Simulation summary

When a complex of a substitutional Mg atom and the H interstitial in cubic diamond (carbon) (charge 0, spin 1/2, about Cs symmetry, nucleus: H with 1 C at 1.04 Å and 1 Mg at 1.56 Å, part of the defect, 2.41 Å from the atom with the most spin) is calculated with hybrid DFT (HSE06), the smallest-magnitude principal value of the ¹H hyperfine tensor is 0.69 MHz, the intermediate-magnitude principal value of the ¹H hyperfine tensor is 3.11 MHz and the ¹H principal hyperfine coupling constant (largest in magnitude) is -8.51 MHz.